First-principles data

We ran PET-OMat-S (machine-learned potential) on TaC in P-62m (lattice parameters set to TaN values) and found that its B0 is 327 GPa. Measurements on unstrained TaC (rock salt, Fm-3m) find a bulk modulus of 283 GPa (single crystal, from measured single-crystal elastic constants).

We ran optB88-vdW on PtSnS4 in C2/m and found that its me* is 0.42 m0.